Calculated properties

LAK on r2SCAN geometries run on In-Ga-Zn oxide (amorphous, 1:4:1 metal atomic ratio), Ga atom (bonded to 5 O; to 4 O without the defect; 3.71 Å from the defect) at an O vacancy holding two H (charge +2; as one H on metal and a hydroxyl; the missing O was bonded to 2 Ga and 1 Zn; nearest metals Ga at 1.8 Å, Ga at 1.9 Å, Zn at 2.6 Å, Ga at 2.9 Å and Ga at 3.7 Å) (remark: such values missed their lab check; a learned potential made the glass) finished: NQCC C_Q for Ga-71 = 17.8 MHz
HSE06 on r2SCAN geometries run on amorphous GaZnO_x (Ga/Zn = 1/5), Ga atom (bonded to 5 O; to 4 O without the defect; 3.79 Å from the defect) at an O vacancy holding one H (charge +1; as H on metal; the missing O was bonded to 1 Ga and 3 Zn; nearest metals Ga at 1.8 Å, Zn at 2.0 Å, Zn at 2.5 Å, Zn at 2.7 Å and Ga at 3.2 Å) (remark: such values missed their lab check; a learned potential made the glass; the sign means little, as η is near 1) finished: NQCC C_Q for Ga-71 = 8.5 MHz
DFT (r2SCAN) run on In-Ga-Zn oxide (amorphous, 3:2:1 metal atomic ratio), Ga atom (bonded to 4 O; to 5 O without the defect; 2.46 Å from the defect) at interstitial H (charge -1; as a hydroxyl; nearest metals Ga at 2.4 Å, Ga at 2.5 Å, In at 2.6 Å, In at 2.9 Å and Ga at 3.3 Å) (remark: such values missed their lab check; a learned potential made the glass; metals trap two of the electrons, and in HSE06 such forms are almost never as stable as charge +1) finished: NQCC C_Q for Ga-71 = 24.5 MHz, ηQ = 0.15
DFT (r2SCAN) run on amorphous In-Ga oxide (In:Ga = 1:2), Ga atom (bonded to 5 O at 1.91 to 2.03 Å), defect-free, quenched sample 3 (remark: such values missed their lab check; a learned potential made the glass) finished: NQCC C_Q for Ga-71 = 15.5 MHz, ηQ = 0.30
DFT (r2SCAN) run on amorphous In-Ga oxide (In:Ga = 1:1), Ga atom (bonded to 5 O; 3.24 Å from the defect) at an O vacancy holding one H (charge -1; as H on metal; the missing O was bonded to 1 In and 2 Ga; nearest metals Ga at 1.7 Å, In at 2.0 Å, Ga at 3.0 Å, Ga at 3.5 Å and Ga at 3.5 Å) (remark: such values missed their lab check; a learned potential made the glass; it may ionize in a larger cell; metals trap two of the electrons, and in HSE06 such forms are almost never as stable as charge +1; includes a lasting rearrangement of the glass) finished: NQCC C_Q for Ga-71 = 16.6 MHz, ηQ = 0.76
DFT (r2SCAN) run on In-Ga-Zn oxide (amorphous, 3:1:1 metal atomic ratio), Ga atom (bonded to 4 O at 1.81 to 1.86 Å), pristine, quenched model 6 (remark: such values missed their lab check; a learned potential made the glass) finished: NQCC C_Q for Ga-71 = 15.7 MHz, ηQ = 0.65
HSE06 on r2SCAN geometries run on amorphous InGaO_x (In/Ga = 1/5), Ga atom (bonded to 5 O; 2.42 Å from the defect) at interstitial H (charge -1; as a hydroxyl; nearest metals Ga at 2.2 Å, Ga at 2.4 Å, In at 2.7 Å, In at 3.0 Å and Ga at 3.2 Å) (remark: such values missed their lab check; a learned potential made the glass; metals trap two of the electrons, and in HSE06 such forms are almost never as stable as charge +1; includes a lasting rearrangement of the glass; the sign means little, as η is near 1) finished: NQCC C_Q for Ga-71 = 20.7 MHz
HSE06 on r2SCAN geometries run on amorphous GaZnO_x (Ga/Zn = 5/1), Ga atom (bonded to 4 O; to 5 O without the defect; 3.90 Å from the defect) at an O vacancy with one H 2.1 Å away (charge -1; as H on metal; the missing O was bonded to 3 Ga; the metals nearest to the vacant site are Ga at 1.5 Å, Ga at 1.6 Å, Ga at 2.1 Å, Ga at 3.2 Å and Zn at 3.3 Å) (remark: such values missed their lab check; a learned potential made the glass; metals trap two of the electrons; the sign means little, as η is near 1) finished: NQCC C_Q for Ga-71 = -19.2 MHz
LAK on r2SCAN geometries run on amorphous GaZnO_x (Ga/Zn = 2/1), Ga atom (bonded to 4 O; 2.94 Å from the defect) at an O vacancy holding one H (charge -1; as H on metal; the missing O was bonded to 2 Ga and 1 Zn; nearest metals Ga at 1.4 Å, Zn at 1.8 Å, Ga at 2.2 Å, Ga at 3.1 Å and Ga at 3.2 Å) (remark: such values missed their lab check; a learned potential made the glass; metals trap two of the electrons) finished: NQCC C_Q for Ga-71 = -9.2 MHz
DFT (r2SCAN) run on a-InGaZnO4 cooled at a rate of 270 × 10¹² K/s, Ga atom (bonded to 5 O; 3.75 Å from the defect) at an O vacancy with one H 2.3 Å away (charge -1; as H on metal; the missing O was bonded to 2 In and 2 Zn; the metals nearest to the vacant site are Zn at 1.6 Å, In at 1.8 Å, Zn at 1.9 Å, In at 2.3 Å and Ga at 3.4 Å) (remark: such values missed their lab check; a learned potential made the glass; it may ionize in a larger cell; metals trap two of the electrons, and in HSE06 such forms are almost never as stable as charge +1) finished: NQCC C_Q for Ga-71 = -15.2 MHz, ηQ = 0.77
LAK on r2SCAN geometries run on amorphous GaZnO_x (Ga/Zn = 1/1), Ga atom (neighbours O at 1.75, 1.76 and 1.79 Å; nearest metal Ga at 2.95 Å; 2.86 Å from the defect) at an O vacancy (charge +2; the missing O was bonded to 2 Ga and 1 Zn; nearest metals Zn at 2.0 Å, Ga at 2.2 Å, Ga at 2.9 Å, Zn at 3.3 Å and Ga at 3.5 Å) (remark: such values missed their lab check; a learned potential made the glass) finished: NQCC C_Q for Ga-71 = 60.9 MHz, ηQ = 0.32
DFT (r2SCAN) run on amorphous Ga2O3, Ga atom (bonded to 6 O; 3.94 Å from the defect) at interstitial H (charge -1; as H on metal; nearest metals Ga at 1.7 Å, Ga at 1.8 Å, Ga at 2.6 Å, Ga at 2.9 Å and Ga at 3.2 Å) (remark: such values missed their lab check; a learned potential made the glass; usually not the lowest form at this charge) finished: NQCC C_Q for Ga-71 = -20.9 MHz, ηQ = 0.81